Calculated properties

Crystal, Space group, Functional, Result
CuTaO3, No. 63, HSE, "minimum direct CB1–CB2 splitting near the CBM (HSE06, up to 5 eV) 0.15 eV"
Sr2CuSi, No. 160, r2SCAN+rVV10, formation energy from the elements -0.34 eV per atom